DFT results

[HSE06 ΔSCF on r²SCAN+rVV10 geometries] clean InP(110), O atom (bonded to H and C) of intact adsorbed acetic acid, surface coverage 0.68 nm⁻² (remark: not checked against measurements; less sure, as electrons probably drifted into a level that the hole pulls down): O 1s core-level shift (CLS) from the O with H and C as bonded neighbors in an isolated AcOH molecule = -1.36 eV
[HSE06 ΔSCF on r²SCAN geometries] amorphous InGaZnO4 (cooled at 270 K/ps), O atom (neighbours In at 2.09 Å (which has 3 O), In at 2.20 Å (5 O), In at 2.30 Å (6 O); 3.23 Å from the defect) at an O vacancy (charge 0; the missing O was bonded to 3 In and 1 Ga; nearest metals In at 1.5 Å, In at 2.1 Å, In at 2.4 Å, Ga at 2.8 Å and In at 3.7 Å) (remark: not checked against measurements; a learned potential made the glass): O 1s core-level binding energy shift relative to the O average in the defect-free film = -0.90 eV
[r²SCAN ΔSCF on HSE06 geometries] SiO2 on Si0.5Ge0.5(001) strained to Si, O atom (bonded to 2 Si at 1.61 to 1.68 Å with an angle of 134°; 3.3 Å from the defect's centre; 0.8 Å into the amorphous SiO2 from the interface) at a Si dangling bond (backed by two Si and one Ge) (charge -1; 0.5 Å into the Si0.5Ge0.5 from the interface) in a stack (remark: atoms' shifts narrowly missed their lab check; one small model of the interface; the alloy is an ordered stand-in): ΔEB(O 1s) relative to the same atom in the defect-free system = -0.53 eV
[PBEsol ΔSCF on r²SCAN+rVV10 geometries] a-HfO2 (6.7 OH/nm²), O atom (bonded to Mo) of intact adsorbed MoOCl4, surface coverage 0.84 nm⁻² (remark: not checked against measurements; one small patch, and a learned potential made the glass; at best metastable, as a reacted form is lower; a bond of the surface opens; less sure, as electrons probably drifted into a level that the hole pulls down): O 1s binding energy shift relative to O bonded to Mo in gas-phase MoOCl4 = -2.90 eV
[r²SCAN ΔSCF] β-Ga2O3, Au_{Ga}, charge 0, on the Ga site with 6 O at 1.94 to 2.07 Å, atom: O with 2 Ga at 1.86 to 1.98 Å and 1 Au at 2.02 Å, 2.0 Å from the defect (remark: such values missed their lab check): O 1s BE shift referenced to the same crystallographic site in the pristine host = 0.24 eV, O 1s XPS chemical shift vs. the mean of all oxygen sites in the defect-free crystal = 0.02 eV, initial-state O 1s binding-energy shift with respect to the corresponding site in the pristine crystal = 0.82 eV, core-hole screening component of the oxygen 1s XPS chemical shift vs. the same crystallographic site in the defect-free crystal = -0.58 eV
[r²SCAN ΔSCF] a-In-Ga-O (cation ratio In:Ga = 2:1), O atom (neighbours Ga at 1.89 Å (which has 4 O), Ga at 1.93 Å (4 O), In at 2.17 Å (5 O), In at 2.56 Å (5 O); 1.69 Å from the defect) at an O vacancy (charge +2; the missing O was bonded to 3 In and 1 Ga; nearest metals In at 2.1 Å, Ga at 2.1 Å, In at 2.4 Å, In at 2.7 Å and Ga at 3.1 Å) (remark: not checked against measurements; a learned potential made the glass; without the cell's charged background, about 0.2 eV higher per unit of positive charge): O 1s core-level binding energy shift relative to the O average in the defect-free film = 1.27 eV
[r²SCAN ΔSCF] a-In-Ga-O (cation ratio In:Ga = 1:5), O atom (neighbours Ga at 1.89 Å (which has 4 O), Ga at 1.92 Å (4 O), In at 2.25 Å (5 O), In at 2.53 Å (5 O); 2.51 Å from the defect) at an O vacancy (charge +2; the missing O was bonded to 1 In and 3 Ga; nearest metals In at 2.0 Å, Ga at 2.2 Å, Ga at 2.4 Å, Ga at 2.8 Å and Ga at 3.3 Å) (remark: not checked against measurements; a learned potential made the glass; includes a lasting rearrangement of the glass; without the cell's charged background, about 0.2 eV higher per unit of positive charge): O 1s core-level binding energy shift relative to the O average in the defect-free film = 0.69 eV
[r²SCAN ΔSCF on r²SCAN+rVV10 geometries] bare Ir(111), O atom (bonded to C, and to Ir of the surface) of intact adsorbed HCOOH, coverage 0.98 per nm² (remark: not checked against measurements): O 1s XPS chemical shift referenced to O bonded to C in the free HCOOH molecule after addition of the adsorbate-free surface's work function = -1.06 eV, initial-state term of ΔEB(O 1s) relative to O attached to C in HCOOH gas, after adding the work function Φ of the adsorbate-free surface = 2.37 eV, final-state effect on the O 1s core-electron binding energy shift from O bonded to C in gaseous HCOOH, with energy scales aligned by adding the adsorbate-free surface's work function = -3.43 eV
[HSE06 ΔSCF] amorphous HfO2 on an amorphous SiO2 substrate, O atom (bonded to 3 Hf at 2.07 to 2.31 Å and 1 Ti at 2.67 Å; bonded to the added Ti; 1.6 Å into the amorphous HfO2 from the interface) at Ti on Hf's site (charge -4; spin moment 2 μB; at the interface) in a stack (remark: atoms' shifts narrowly missed their lab check; one small model of the interface; the mean of any spin-split line; includes a wider rearrangement of the stack; atoms move off their sites): ΔEB(O 1s) relative to the same atom in the defect-free system = -2.35 eV
[HSE06 ΔSCF] lanthanum-doped HfO2/SiO2 on (001) silicon, O atom (bonded to 3 Hf at 2.06 to 2.25 Å and 1 La at 2.49 Å; 2.5 Å into the amorphous HfO2 from the SiO2/HfO2 interface nearest the channel's lower face) in a stack (remark: atoms' shifts narrowly missed their lab check; one small model of the interface; includes this model's interface dipole): O 1s binding energy shift with respect to the average peak position within the amorphous SiO2 on the upper surface of the channel = -2.00 eV
[HSE06 ΔSCF on r²SCAN+rVV10 geometries] β-Si3N4(0001) slab terminated by 6.0 NH2 and 6.0 NH per square nanometer of surface, O atom (in C2H4O; bonded to C, and to Si of the surface; accepting an H bond from N) of reacted MeCHO (turned into C2H6NO (with NH2 from the slab, on Si)), surface coverage 0.67 nm⁻² (remark: not checked against measurements; other products may be lower): core-level O 1s binding-energy shift (relative to O bonded to C in gaseous MeCHO) = -3.15 eV
[HSE06 ΔSCF on r²SCAN geometries] cubic Y2O3, Si_{Y}, charge -1, on the Y site with 6 O at 2.25 to 2.33 Å, atom: O with 1 Si at 1.70 Å and 3 Y at 2.40 to 2.47 Å, 1.7 Å from the defect (remark: such values missed their lab check): change in oxygen 1s binding energy from its perfect-crystal value = 0.71 eV
[PBEsol ΔSCF on HSE06 geometries] amorphous Al2O3 on an amorphous SiO2 substrate, O atom (bonded to 1 Si at 1.66 Å and 2 Al at 1.90 to 1.92 Å; 2.4 Å from the defect's centre; 0.2 Å into the amorphous SiO2 from the interface) at an O vacancy (charge 0; 1.2 Å into the amorphous Al2O3 from the interface) in a stack (remark: atoms' shifts narrowly missed their lab check; one small model of the interface; includes this model's interface dipole): ΔEB(O 1s) referenced to the average line position inside the a-Al2O3 layer without the defect = 0.30 eV, O 1s initial-state shift with respect to the average binding energy in the interior of the amorphous Al2O3 without the defect = 0.36 eV, final-state contribution to the O 1s core-level shift relative to the mean line inside defect-free amorphous Al2O3 = -0.06 eV
[r²SCAN ΔSCF on HSE06 geometries] amorphous Al2O3 on amorphous In3GaZn2O8, O atom (bonded to 1 H at 1.01 Å, 1 Zn at 2.02 Å and 2 In at 2.12 to 2.41 Å; bonded to the added H; 6.6 Å into the amorphous In3GaZn2O8 from the interface) at Sn on In's site with added H (charge +2; 7.1 Å into the amorphous In3GaZn2O8 from the interface) in a stack (remark: atoms' shifts narrowly missed their lab check; one small model of the interface): ΔEB(O 1s) referenced to the average line position inside the a-In3GaZn2O8 layer without the defect = 1.94 eV
[r²SCAN ΔSCF] metal-insulator-metal stack (amorphous Al2O3, Mo(110) electrodes, O excess of 6.2 atoms/nm²), O atom (bonded to 2 Al at 1.73 to 1.84 Å and 1 Mg at 1.93 Å; bonded to the added Mg; 3.8 Å into the amorphous Al2O3 from the electrode's outer plane) at Mg on Al's site (2.5 Å into the amorphous Al2O3 from the electrode's outer plane) in a stack (remark: atoms' shifts narrowly missed their lab check; one small model of the interface; the stack has a lower, rebuilt form): ΔEB(O 1s) relative to the same atom in the defect-free system = -0.92 eV
[HSE06 ΔSCF on r²SCAN geometries] alpha-quartz SiO2 (#154), K_{i}-C_{Si} associate, charge +1, atom: O with 1 C at 1.43 Å, 1 Si at 1.66 Å and 1 K at 2.39 Å, 1.4 Å from the defect (remark: such values missed their lab check): change in oxygen 1s binding energy from its perfect-crystal value = 1.31 eV